According to r2SCAN+U, orthorhombic FeCu5Y2Ba4O14 [Cmmm, #65] has a Fe-site V_zz of 7.04 ×10²¹ V/m² and a η of the EFG at Fe of 0.04. At the r2SCAN+rVV10 level, triclinic In2NiSe4 [P1, #1] shows a Ni-site V_zz of 5.82 ×10²¹ V/m², a η of the EFG at Ni of 0.57, a Ni NQCC (absolute value) of 22.8 MHz and a position of the highest-frequency peak in the nickel NQR spectrum of 12.0 MHz. According to r2SCAN, LaMnIn4 [Pmma] has a La-site V_zz of 3.12 ×10²¹ V/m², a η of the EFG at La of 0.48, a La NQCC (absolute value) of 15.6 MHz, a position of the highest-frequency peak in the lanthanum NQR spectrum of 3.25 MHz, a Mn-site V_zz of 1.67 ×10²¹ V/m² and a η of the EFG at Mn of 0.69. According to r2SCAN, orthorhombic ZnIrNiCa2 [Imm2, #44] has a Ca-site V_zz of -3.32 ×10²¹ V/m², a η of the EFG at Ca of 0.87, a Ca NQCC (absolute value) of 3.28 MHz, a position of the highest-frequency peak in the calcium NQR spectrum of 0.645 MHz, a Ni-site V_zz of -3.53 ×10²¹ V/m² and a η of the EFG at Ni of 0.13. At the r2SCAN+rVV10 level, RbLi2SbS4 [I-42m] shows a Rb-site V_zz of 0.32 ×10²¹ V/m², a η of the EFG at Rb of 0.00, a Rb NQCC (absolute value) of 1.05 MHz, a position of the highest-frequency peak in the rubidium NQR spectrum of 0.523 MHz, a Li-site V_zz of 0.156 ×10²¹ V/m² and a η of the EFG at Li of 0.00. At the r2SCAN level, monoclinic In3Ni2Mg2 [C2/m, #12] shows a Mg-site V_zz of -1.31 ×10²¹ V/m², a η of the EFG at Mg of 0.25, a Mg NQCC (absolute value) of 6.31 MHz, a position of the highest-frequency peak in the magnesium NQR spectrum of 1.87 MHz, a Ni-site V_zz of -1.78 ×10²¹ V/m² and a η of the EFG at Ni of 0.08. According to r2SCAN+rVV10, FrGdS2 [R-3m] has a Fr-site V_zz of -43.5 ×10²¹ V/m², a η of the EFG at Fr of 0.00, a Gd-site V_zz of 5.89 ×10²¹ V/m², a η of the EFG at Gd of 0.01, a Gd NQCC (absolute value) of 181 MHz and a position of the highest-frequency peak in the gadolinium NQR spectrum of 90.4 MHz. At the r2SCAN level, orthorhombic AuCuY [Cmcm, #63] shows an Y-site V_zz of 1.28 ×10²¹ V/m², a η of the EFG at Y of 0.76, a Cu-site V_zz of 5.70 ×10²¹ V/m², a η of the EFG at Cu of 0.81, a Cu NQCC (absolute value) of 30.3 MHz and a position of the highest-frequency peak in the copper NQR spectrum of 16.7 MHz.